DFT results

Q: What does hybrid DFT (HSE06) give for the (110) surface of Ag2HgGeS2Se2 (Fmm2) (5.8 Å film)?
A: The avg. NN distance r_NN is 2.333 angstrom, the slab thickness between the outermost nuclei is 5.929 angstrom and the smallest interatomic separation is 2.147 angstrom.

Q: What does r2SCAN+rVV10 give for Ti3Cu (Pm-3n, no. 223)?
A: The density of electronic states g(E) within roughly 0.4 eV on either side of the Fermi level is 1.125 states/eV per atom.

Q: What does DFT (PBEsol) give for AgAuGa2Se4 (I-4)?
A: The theoretical electronic gap between occupied and empty levels is 0.000 eV.

Task: estimate the PET-OMat-S (machine-learned potential) result for TaW2Mo (Immm, no. 71).
Answer: G_Hill 107.2 GPa, Young's modulus E in the Hill approximation 283.0 GPa, Poisson's ratio from the Hill-averaged bulk and shear moduli 0.319, aggregate compressional wave velocity V_P 4.992 km s⁻¹, transverse elastic wave velocity in the polycrystal 2.572 km s⁻¹ and θ_D^el 336.8 K

Task: estimate the DFT (r2SCAN) result for Zr2MoGe2 (P4/mbm, no. 127).
Answer: theoretical density 7.877 g/cm^3, avg. NN distance r_NN 2.625 angstrom, unit-cell edge length a 6.828 angstrom, length of lattice vector c 3.831 angstrom and average nearest-neighbor distance around Zr (CN = 6) 2.791 angstrom

Q: What does r2SCAN+rVV10 give for PdAu3 (P63/mmc, no. 194) (remark: doubtful)?
A: The density of electronic states g(E) within roughly 0.4 eV on either side of the Fermi level is 0.327 states/eV per atom.

Q: What does DFT (r2SCAN) give for the (100) surface of LaRuGe3 (I4mm) (8.8 Å film)?
A: The avg. NN distance r_NN is 2.567 angstrom, the slab thickness between the outermost nuclei is 6.792 angstrom and the smallest interatomic separation is 2.383 angstrom.

Task: estimate the DFT (r2SCAN) result for a CrRh3(111) slab (Pm-3m, no. 221) (4.3 Å thick) (remark: doubtful).
Answer: avg. NN distance r_NN 2.593 angstrom, slab thickness between the outermost nuclei 2.114 angstrom and smallest interatomic separation 2.593 angstrom